DFT results

Task: estimate the PBEsol result for Eu substituting for Sr (next to 6 As and 6 Cu) in Sr3Cu2Fe2As4 in P-3m1 (1 in 9).
Answer: near-Fermi-level density of states (DOS, window half-width ≈ 0.4 eV) 0.759 states/eV per atom, near-EF spin polarization 3.47 %, cell spin magnetic moment 20.24 μB and largest local spin magnetic moment μ_spin 6.758 μB